DFT results

T-phase (P42/nmc) ZrO2 (101) film with 6 layers of metal ions and vacuum on both sides, planes indexed in a 3.6 Å × 3.6 Å × 5.2 Å cell, no surface passivation, 1 substitutional Mg (Zr site, top cation layer) and 1 vacant O site per 45 Å² cell by r²SCAN+rVV10 (remark: this method missed its lab check; the doped film is only metastable with the dopants in the middle; includes a rearrangement of a face with the dopants in the middle) => energy of segregation from the centre of the film (negative if favourable) -1.096 eV per Mg
a free-standing (0001) film of 7 cation layers cut from wurtzite (P63mc) ZnO, 2×2 cell, with 2 × (OH⁻ added on the positive face and H⁺ added on the negative face), doped with 1 Mg for Zn per 36 Å² cell, dopants in the outermost cation layer at the polarization's negative face by PBEsol on r²SCAN+rVV10 geometries (remark: the same calculation in r2SCAN+rVV10 missed its lab check) => energy of segregation from the centre of the film (negative if favourable) 0.041 eV per Mg